Simulation summary

Technetium on the hafnium site in monoclinic HfO2 (net spin 3 μB at charge 0 and 2 μB at charge -1) was studied in HSE06 + one-dimensional multiphonon theory (remark: from an extrapolated curve; depends on where the coupling is taken; such values missed their lab check badly, and real capture can be far faster), where its direct non-radiative multiphonon capture cross-section for electrons at 300 K, defect initially in charge state 0 equals 1.2e-16 cm², its direct non-radiative multiphonon capture cross-section for electrons at 150 K, defect initially in charge state 0 equals 8.3e-17 cm², its direct non-radiative multiphonon capture cross-section for electrons at 450 K, defect initially in charge state 0 equals 2.4e-16 cm², its electron trapping coefficient at 300 K via direct multiphonon emission, trap charge state 0 prior to capture equals 1.1e-09 cm³/s and its apparent activation energy for thermally activated electron capture, from σ_n(T) near 300 K, capture at charge 0 equals 0.03 eV. Within r2SCAN+rVV10//rev-vdW-DF2, Ti(N(CH3)2)2Cl2 adsorbed on Si-terminated C54-TiSi2(111) precovered with 17.6 Si per nm² (1.36 nm² cell) (remark: the same calculation in rev-vdW-DF2 missed its lab check on clean surfaces; the surface itself rearranges; the layer rearranges into a lower form than its reference; the layer has a lower arrangement that the search missed; the search may have missed a lower arrangement of the layer) is found to have an E_ads (negative if bound) of -0.82 eV. Within HSE06 + Boltzmann transport with a constant mean free path, CaRh2B2 [Fddd] (r2SCAN structure, axes a < b < c) (remark: the same calculation in r2SCAN missed its lab check) is found to have an ordinary low-field Hall coefficient R_H for B ∥ a at 295 K (negative for electrons) of 22.9 ×10⁻¹⁰ m³/C, an ordinary R_H (B ∥ b, B → 0, 295 K) of 7.21 ×10⁻¹⁰ m³/C, a weak-field ordinary Hall constant at 295 K for a c-axis field (positive if hole-like) of -10.9 ×10⁻¹⁰ m³/C and a direction-averaged ordinary low-field Hall coefficient R_H at 295 K (negative for electrons) of 6.41 ×10⁻¹⁰ m³/C. the reaction AlHBr* → AlH* + Br* on Al-terminated Al3Ta(110) was studied in rev-vdW-DF2 (remark: this method puts whole depositions too far uphill), where its ΔE_rxn (species adsorbed separately) equals 0.40 eV.